Calculated properties

AcNaSe₃Sr₂Te in Pm, No. 6 by DFT (LDA) -> enthalpy of mixing ΔH_mix from the P2/m end members NaSr₂AcTe₄ and NaSr₂AcSe₄ 1.816 meV per atom